DFT results

We ran HSE06+D3(BJ) on C5H4F2OS2 (space group C2/c) (remark: without LO-TO splitting) and found that its highest Γ-point phonon frequency is 3186 cm-1.
We ran r2SCAN meta-GGA on triclinic Mg2ZnCoF8 (space group P-1, No. 2) (+3.38% shear strain between [100] and [001]) and found that its average nearest-neighbor distance ⟨d_NN⟩ is 1.982 Å, its smallest first-neighbour distance of cobalt is 1.976 Å and its longest Co–X distance (X = first-shell neighbor) is 2.068 Å.